Simulation summary

Task: estimate the DFT (PBEsol) result for W<sub>3</sub>VCrN<sub>5</sub> in R3m (3 GPa) (remark: not the ground state).
Answer: atomic volume 9 Å³/atom

Q: What does WC give for ordered Mg<sub>0.5</sub>Cd<sub>0.5</sub>Zn<sub>2</sub>Rh<sub>4</sub>Ge in I4/mmm?
A: The electronic density of states near the Fermi level (within about 0.4 eV) is 0.356 states/eV per atom.

Task: estimate the SCAN result for CsPF<sub>4</sub> in C2 (remark: doubtful: it includes the strain energy of another functional's geometry).
Answer: E<sub>f</sub> -2.7 eV/atom

Task: estimate the PET-OMat-S (machine-learned potential) result for FeCoPb in P6<sub>3</sub>/mmc.
Answer: elastic modulus C<sub>11</sub> 87.35 GPa, elastic modulus C<sub>12</sub> 176.7 GPa, elastic modulus C<sub>13</sub> 40.30 GPa, elastic modulus C<sub>33</sub> 200.3 GPa and elastic modulus C<sub>44</sub> 13.42 GPa

Task: estimate the EAM (force field) result for FePt<sub>3</sub>Ni<sub>2</sub> in P-1 (C2/m ordering).
Answer: atomic volume 13 Å³/atom

Task: estimate the PBEsol+SOC result for MoFe2AuN in P4/mmm.
Answer: net spin moment 1.0 μB/atom

Q: What does BEEF-vdW give for MgLa<sub>2</sub>Co<sub>2</sub> in Cmmm (uniaxial strain ∥ [001]: +2.4%, transverse dimensions constant)?
A: The net spin moment is 0.3 μB/atom.

Q: What does DFT (PBEsol) give for Fe<sub>5</sub>Si in P-3m1?
A: The lowest zone-centre optic mode frequency (negative when imaginary) is 199.5 cm⁻¹.

Task: estimate the GLLB-SC result for GeSeO in P31.
Answer: electron band mass 0.40 mₑ

Task: estimate the DFT (PBEsol) result for RhSn2 in Fm-3m.
Answer: elastic modulus C<sub>44</sub> 32.03 GPa, Poisson's ratio (Voigt–Reuss–Hill average) 0.365, isotropic aggregate V<sub>P</sub> 4.235 km s⁻¹, polycrystalline shear wave velocity 1.952 km s⁻¹ and Debye characteristic temperature from elastic data 236.9 K

Q: What does DFT (r2SCAN) give for TiCoSi in P-62m (-1.5% (10-10) biaxial strain)?
A: The theoretical band gap is 0.0 eV.

Task: estimate the MACE-MPA-0 (machine-learned potential) result for Ti<sub>5</sub>Cr in Cmmm (under +3% shear between [001] and [010]).
Answer: energy difference ΔE with respect to the unstrained lattice 1.564 meV/atom and σ<sub>shear</sub> 1.048 GPa

Task: estimate the DFT (r2SCAN) result for CoNiGa<sub>2</sub> in P4/mmm (ordered P4/mmm structure with 11% unlike-atom pairs).
Answer: theoretical band gap 0.0 eV

Task: estimate the DFT (r2SCAN) result for β-HgS in F-43m (remark: doubtful: it includes the strain energy of another functional's geometry).
Answer: E<sub>f</sub> -0.3 eV/atom
In the lab, it shows a formation enthalpy of -12.9 kcal/mol (metacinnabar).

Q: What does hybrid DFT (HSE06) give for B<sub>4</sub>NP<sub>2</sub>As in Pm?
A: The theoretical band gap is 1.0 eV.

Q: What does DFT (PBEsol) give for B1 TaC?
A: The electronic density of states near the Fermi level (within about 0.2 eV) is 0.305 states/eV per atom and the average Fermi velocity is 9.788 10⁵ m/s.

Task: estimate the DFT (PBEsol) result for Co3AuIn5Sn3 in Cm.
Answer: electronic density of states near the Fermi level (within about 0.4 eV) 0.663 states/eV per atom

Task: estimate the DFT (PBEsol) result for Mg4CdS4Te in I4/m.
Answer: atomic volume 20 Å³/atom

Q: What does DFT (r2SCAN) give for Nb<sub>5</sub>WSi<sub>4</sub> in P4/mmm?
A: The E<sub>f</sub> is -0.2 eV/atom.

Q: What does DFT (PBEsol) give for Nb3RhCo4Ir4 in P2/m?
A: The electronic density of states near the Fermi level (within about 0.4 eV) is 0.753 states/eV per atom.

Q: What does SCAN give for AgCu<sub>3</sub> in C2/m (+1.2% (001) biaxial strain)?
A: The electronic density of states near the Fermi level (within about 0.2 eV) is 0.294 states/eV per atom and the average Fermi velocity is 10.37 10⁵ m/s.

Q: What does DFT (PBEsol) give for B<sub>6</sub>Sb in R-3m?
A: The atomic volume is 10 Å³/atom.

Task: estimate the rigid-ion Morse (force field) result for ordered Sn<sub>0.5</sub>Si<sub>0.5</sub>O<sub>2</sub> in F-43m.
Answer: Voigt–Reuss–Hill shear modulus 23.36 GPa, isotropic Young's modulus in the Voigt–Reuss–Hill (VRH) scheme 64.89 GPa, elastic modulus C<sub>11</sub> 113.3 GPa, elastic modulus C<sub>12</sub> 89.58 GPa, elastic modulus C<sub>44</sub> 36.68 GPa and Poisson's ratio (Voigt–Reuss–Hill average) 0.389

Task: estimate the PET-OMat-S (machine-learned potential) result for WFe<sub>5</sub> in P-62m.
Answer: elastic modulus C<sub>44</sub> 73.00 GPa, Poisson's ratio (Voigt–Reuss–Hill average) 0.217, isotropic aggregate V<sub>P</sub> 4.369 km s⁻¹, polycrystalline shear wave velocity 2.627 km s⁻¹ and Debye characteristic temperature from elastic data 385.1 K